r2SCAN+rVV10 run on amorphous Ge18Si12Te70 (remark: a learned potential made the glass; this method failed its lab check; its conductivities tend to be low) finished: thermal conductivity at 300 K from Allen-Feldman theory = 0.121 W m-1 K-1, thermal diffusivity D at T = 300 K = 0.108 mm²/s
r2SCAN+rVV10 run on amorphous Si₂₈.₃Ge₅O₆₆.₇ (remark: a learned potential made the glass; the cells have voids; this method failed its lab check; its conductivities tend to be low) finished: thermal conductivity at 300 K from Allen-Feldman theory = 0.851 W m-1 K-1, thermal diffusivity D at T = 300 K = 0.508 mm²/s